Simulation summary

- Pt₃Ca₂ (#64): DFT (r2SCAN) calculated band gap 0.00 eV
- CuNaS (#194): hybrid DFT (HSE06) calculated least direct gap 1.59 eV
- TcTlO₃ (#227), double counting: following, kelvin: 600: PBEsol+DMFT at 600 K, paramagnetic paramagnet's gap by DMFT 0.0 eV, mass enhancement by DMFT 2.5, electronic heat capacity coefficient γ by DMFT, per formula unit 31.9 mJ/(mol K²), paramagnet's largest lasting local moment along one axis by DMFT 1.2 μB, largest instantaneous local moment along one axis by DMFT 2.04 μB
- CsSbBr₆ (#216): DFT (r2SCAN) volume 40.8 Å³/atom
- GaCu₂ScY (#136): DFT (r2SCAN) density 5.99 g/cm³, energy above competing phases 84 meV/atom, cohesive energy 4.12 eV/atom, states at Fermi level 0.75 per eV per atom
- Co₃Fe₄Si (#229): DFT (r2SCAN) largest atomic moment 2.76 μB, magnetisation 2.08 T, size of the spin polarisation at Fermi level 57 %, lead of parallel spins over the best other order 137 meV per magnetic atom
- Zr₃Mg₇As₄Se₆ (#166), spin-unpolarized: r²SCAN+rVV10 energy of formation -1.35 eV/atom
- GaNb₂C MAX phase (#194): DFT (r2SCAN) density 7.69 g/cm³, energy above competing phases -18 meV/atom, cohesive energy 6.43 eV/atom, states at Fermi level 0.43 per eV per atom; vs measured: density 7.73 g/cm³